First-principles data

monoclinic Fe3Pd6Pt in P2_1/m, #11 was studied in r2SCAN meta-GGA, where its mean Bader basin volume (Fe) equals 10.8 Å³, its mean Bader basin volume (Pd) equals 15.8 Å³ and its mean Bader basin volume (Pt) equals 17.1 Å³. ScTiIrCu in F-43m was studied in r2SCAN meta-GGA, where its mean Bader basin volume (Sc) equals 9.8 Å³, its mean Bader basin volume (Ti) equals 10.3 Å³, its mean Bader basin volume (Ir) equals 26.4 Å³ and its mean Bader basin volume (Cu) equals 16.0 Å³. Sr8Ca2Mg in C2/m was studied in r2SCAN meta-GGA, where its mean Bader basin volume (Sr) equals 43.1 Å³, its mean Bader basin volume (Ca) equals 64.3 Å³ and its mean Bader basin volume (Mg) equals 69.0 Å³. trigonal W3Mn8Al in P3m1, #156 was studied in r2SCAN meta-GGA, where its mean Bader basin volume (W) equals 17.6 Å³, its mean Bader basin volume (Mn) equals 11.9 Å³ and its mean Bader basin volume (Al) equals 9.4 Å³. tetragonal Pd14GaAl in P4/mmm, #123 was studied in r2SCAN meta-GGA, where its mean Bader basin volume (Pd) equals 15.5 Å³, its mean Bader basin volume (Ga) equals 11.5 Å³ and its mean Bader basin volume (Al) equals 6.7 Å³. orthorhombic SrCuGa4 in Cmcm, #63 was studied in r2SCAN meta-GGA, where its mean Bader basin volume (Sr) equals 17.8 Å³, its mean Bader basin volume (Cu) equals 15.8 Å³ and its mean Bader basin volume (Ga) equals 20.2 Å³. rhombohedral Sc3InS6 in R3, #146 was studied in r2SCAN meta-GGA, where its mean Bader basin volume (Sc) equals 10.2 Å³, its mean Bader basin volume (In) equals 15.5 Å³ and its mean Bader basin volume (S) equals 28.1 Å³. Within r2SCAN meta-GGA, Sc4SiAsSe2 in P2/m is found to have a mean Bader basin volume (Sc) of 11.3 Å³, a mean Bader basin volume (Si) of 29.9 Å³, a mean Bader basin volume (As) of 29.8 Å³ and a mean Bader basin volume (Se) of 29.8 Å³. monoclinic YScSe3 in C2, #5 was studied in r²SCAN+rVV10, where its mean Bader basin volume (Y) equals 14.8 Å³, its mean Bader basin volume (Sc) equals 10.9 Å³ and its mean Bader basin volume (Se) equals 34.6 Å³. Within r²SCAN+U, trigonal SrMoAsO6 in P312, #149 is found to have a mean Bader basin volume (Sr) of 17.8 Å³, a mean Bader basin volume (Mo) of 9.6 Å³, a mean Bader basin volume (As) of 5.9 Å³ and a mean Bader basin volume (O) of 14.5 Å³. monoclinic AgZn6Al5 in C2/m, #12 was studied in r2SCAN meta-GGA, where its mean Bader basin volume (Ag) equals 19.9 Å³, its mean Bader basin volume (Zn) equals 16.1 Å³ and its mean Bader basin volume (Al) equals 13.6 Å³. triclinic InSe3 in P1, #1 was studied in r²SCAN+rVV10, where its mean Bader basin volume (In) equals 20.9 Å³ and its mean Bader basin volume (Se) equals 31.0 Å³. Within r2SCAN meta-GGA, orthorhombic YScGa4 in Immm, #71 is found to have a mean Bader basin volume (Y) of 16.4 Å³, a mean Bader basin volume (Sc) of 13.1 Å³ and a mean Bader basin volume (Ga) of 22.2 Å³. trigonal BaCaVF6 in P-31c, #163 was studied in r²SCAN+U, where its mean Bader basin volume (Ba) equals 26.6 Å³, its mean Bader basin volume (Ca) equals 11.7 Å³, its mean Bader basin volume (V) equals 10.5 Å³ and its mean Bader basin volume (F) equals 17.4 Å³. Sc6Ir5Sn in Immm was studied in r2SCAN meta-GGA, where its mean Bader basin volume (Sc) equals 9.9 Å³, its mean Bader basin volume (Ir) equals 25.3 Å³ and its mean Bader basin volume (Sn) equals 23.7 Å³. Within r2SCAN meta-GGA, orthorhombic Y4MgCu3 in Pmmm, #47 is found to have a mean Bader basin volume (Y) of 18.3 Å³, a mean Bader basin volume (Mg) of 19.6 Å³ and a mean Bader basin volume (Cu) of 28.3 Å³. Within r2SCAN meta-GGA, monoclinic Nb5W5Mo2 in C2/m, #12 is found to have a mean Bader basin volume (Nb) of 14.7 Å³, a mean Bader basin volume (W) of 18.5 Å³ and a mean Bader basin volume (Mo) of 16.6 Å³. Within r2SCAN meta-GGA, BaHg2TcF8 in P-1 is found to have a mean Bader basin volume (Ba) of 24.5 Å³, a mean Bader basin volume (Hg) of 27.7 Å³, a mean Bader basin volume (Tc) of 10.3 Å³ and a mean Bader basin volume (F) of 14.8 Å³. Within r2SCAN meta-GGA, TiRuRh2 in P4/mmm is found to have a mean Bader basin volume (Ti) of 8.8 Å³, a mean Bader basin volume (Ru) of 15.6 Å³ and a mean Bader basin volume (Rh) of 15.7 Å³. tetragonal FeGe2O4 in P4_122, #91 was studied in r²SCAN+U, where its mean Bader basin volume (Fe) equals 10.7 Å³, its mean Bader basin volume (Ge) equals 11.4 Å³ and its mean Bader basin volume (O) equals 12.4 Å³. triclinic C5H9NO3S in P-1, #2 was studied in r²SCAN+rVV10, where its mean Bader basin volume (C) equals 8.2 Å³, its mean Bader basin volume (H) equals 5.9 Å³, its mean Bader basin volume (O) equals 15.3 Å³, its mean Bader basin volume (N) equals 12.0 Å³ and its mean Bader basin volume (S) equals 24.2 Å³. triclinic Zn2Mn(AsO4)2 in P-1, #2 was studied in r²SCAN+U, where its mean Bader basin volume (Zn) equals 9.9 Å³, its mean Bader basin volume (Mn) equals 12.0 Å³, its mean Bader basin volume (As) equals 7.4 Å³ and its mean Bader basin volume (O) equals 14.3 Å³. Within r²SCAN+rVV10, tetragonal Eu4As2O in I4/mmm, #139 is found to have a mean Bader basin volume (Eu) of 21.0 Å³, a mean Bader basin volume (As) of 39.5 Å³ and a mean Bader basin volume (O) of 12.8 Å³. rhombohedral K3Tl4InBr8 in R-3m, #166 was studied in r²SCAN+rVV10, where its mean Bader basin volume (K) equals 21.8 Å³, its mean Bader basin volume (Tl) equals 33.3 Å³, its mean Bader basin volume (In) equals 31.7 Å³ and its mean Bader basin volume (Br) equals 42.4 Å³. tetragonal PdCu2Au in P4/mmm, #123 was studied in r2SCAN meta-GGA, where its mean Bader basin volume (Pd) equals 15.7 Å³, its mean Bader basin volume (Cu) equals 11.0 Å³ and its mean Bader basin volume (Au) equals 17.8 Å³. orthorhombic Sc3Si in Pnma, #62 was studied in r2SCAN meta-GGA, where its mean Bader basin volume (Sc) equals 17.4 Å³ and its mean Bader basin volume (Si) equals 35.4 Å³. monoclinic MnGa2I2Cl6 in C2/m, #12 was studied in r²SCAN+U+rVV10, where its mean Bader basin volume (Mn) equals 11.6 Å³, its mean Bader basin volume (Ga) equals 12.3 Å³, its mean Bader basin volume (I) equals 50.5 Å³ and its mean Bader basin volume (Cl) equals 31.5 Å³. Within r2SCAN meta-GGA, hexagonal LaAu2Ge in P6_3/mmc, #194 is found to have a mean Bader basin volume (La) of 21.2 Å³, a mean Bader basin volume (Au) of 24.1 Å³ and a mean Bader basin volume (Ge) of 21.1 Å³. tetragonal UFeGeN in P4/nmm, #129 was studied in r2SCAN meta-GGA, where its mean Bader basin volume (U) equals 17.6 Å³, its mean Bader basin volume (Fe) equals 13.6 Å³, its mean Bader basin volume (Ge) equals 20.5 Å³ and its mean Bader basin volume (N) equals 10.9 Å³. Within r2SCAN meta-GGA, tetragonal Ti3Rh4Zn in P4/mmm, #123 is found to have a mean Bader basin volume (Ti) of 9.2 Å³, a mean Bader basin volume (Rh) of 18.8 Å³ and a mean Bader basin volume (Zn) of 11.7 Å³. Within r2SCAN meta-GGA, Pr2ZrSe5 in Pnma is found to have a mean Bader basin volume (Pr) of 20.0 Å³, a mean Bader basin volume (Zr) of 13.7 Å³ and a mean Bader basin volume (Se) of 29.2 Å³. Within r2SCAN meta-GGA, tetragonal Rh2IrAl3 in P4/mmm, #123 is found to have a mean Bader basin volume (Rh) of 21.2 Å³, a mean Bader basin volume (Ir) of 23.2 Å³ and a mean Bader basin volume (Al) of 4.7 Å³.